We ran r²SCAN+rVV10//rev-vdW-DF2 on the reaction MoCl4* + Al* → MoCl3* + AlCl* on Mo(321) (remark: the same calculation in rev-vdW-DF2 missed its lab check; the barrier may be too low, as DFT didn't follow the whole path; a reactant or product has no intact minimum) and found that its ETS − EIS, with the reactants adsorbed separately as the initial state is 0.85 eV.
When initially bare NiAl(110), after adsorbing 8.7 Br per nm² (0.92 nm² cell) is calculated with r²SCAN+rVV10 (remark: from a provisional projection), the mean Br-Ni ICOHP (added Br bonded to 2 Al and 1 Ni) is -1.12 eV, the mean Br-Ni bond order ICOBI (added Br bonded to 2 Al and 1 Ni) is 0.20, the mean Br-Al ICOHP (added Br bonded to 2 Al and 1 Ni) is -2.69 eV and the mean Br-Al bond order ICOBI (added Br bonded to 2 Al and 1 Ni) is 0.37.
We ran rev-vdW-DF2 on CH3CHC adsorbed on Pt(111) (remark: this method missed its lab check) and found that its formation energy relative to CH4(g) and H2(g) is 1.97 eV.
We ran HSE06 on r²SCAN geometries on an O atom (bonded to 4 Zn at 1.98 to 2.12 Å) in amorphous InGaZnO_x (In/Ga/Zn molar ratio 5/1/6) (non-defective cell, melt-quench realization 3) (remark: such values missed their lab check; a learned potential made the glass) and found that its C_Q(¹⁷O) is 3.78 MHz.
We ran r²SCAN on r²SCAN+rVV10 geometries on the reaction Si-H + HBr → Si-Br + H2 of one molecule with one Si-H bond in hydrogenated amorphous silicon carbonitride (SiCN:H) with 39% H (modelled as Si36N22C28H54) (at one 1.5 Å bond picked as typical, with the attacked Si bonded to 1 H, 1 N and 2 C, and the leaving H to 1 Si) (remark: barely checked against measurements; the glass is a bond-switching model; probably about 0.2 eV too low, to judge by coupled cluster on molecules) and found that its energy of the activated complex relative to the free gas and the bare glass is 1.01 eV and its barrier to reaction from the molecule's energetically most favourable state beside the bond is 1.24 eV.
When a substitutional gallium dopant (Ga_Ir) in Ir is calculated with RPBE (remark: the same calculation in PBEsol missed its lab check), the isotropic elastic dipole (positive for lattice expansion) is 0.5 eV.
We ran scalar-relativistic r²SCAN on an isolated Kr⁰–Sb⁰ atom pair (lowest-energy state found, separate α and β spatial orbitals) and found that its ⟨S^2⟩ at 0.7 Å separation is 3.76, its ⟨S^2⟩ at 0.8 Å separation is 0.76, its ⟨S^2⟩ at 0.9 Å separation is 0.76, its ⟨S^2⟩ at 1 Å separation is 0.76, its ⟨S^2⟩ at 1.1 Å separation is 0.76 and its ⟨S^2⟩ at 1.2 Å separation is 0.76.
We ran PBEsol on NbPd2 (space group Immm, no. 71) (remark: not checked against measurements) and found that its aa component of the squared intraband plasma frequency, (ħω_p,aa)² is 51.8 eV², its squared Drude plasma frequency (ħω_p)² along b is 38.0 eV² and its squared Drude plasma frequency (ħω_p)² along c is 19.5 eV².
When a silicon vacancy (V_Si) in alpha-quartz SiO2 (spin-polarized, total moment 0 μB at charge state 0 and 1 μB at charge state -1, not the lowest-energy structure but a metastable one at charge state 0) is calculated with DD-r²SCAN (remark: may be a broken-symmetry spin state; one charge is never the lowest (negative U); one vibration describes it poorly; the carrier changes its orbital on the way; from an extrapolated curve; such barriers missed their lab check, and real ones can be far lower), the classical thermal barrier for hole capture from the 1D configuration-coordinate model, starting charge state -1 is 2.21 eV.
We ran HISS on F_O in amorphous Ga-Zn oxide (Ga:Zn = 5:1) (at the oxygen site whose three bonds to gallium measured 1.85, 1.85 and 1.89 Å before defect formation) (remark: a learned potential made the glass; not checked against measurements; one site in one model; a lower form of another sort isn't counted) and found that its O vacancy filling energy relative to ½F2 (q = 0 empty, q = +1 filled, EF at the CBM, negative if exothermic) is -2.91 eV and its O vacancy filling energy relative to ½F2 (q = +2 empty, q = +1 filled, EF at the CBM, negative if exothermic) is -3.81 eV.
We ran HSE06 on the copper interstitial (Cu_i) in cubic AlP (remark: a lower state may be missing; this method missed its lab check) and found that its most positive thermodynamically stable charge state is 1 e and its lower end of the stable charge-state range is 0.00 e.
We ran r2SCAN on V_O + 2 F near the a-HfO2/a-InGaZn4O7 interface (in the amorphous InGaZn4O7, 2.7 Å away from interface 1) (remark: one site in one model; includes a wider rearrangement of the stack; not checked against measurements) and found that its energy required to remove 2 F as free atoms, with the charge staying at 0 is 10.08 eV.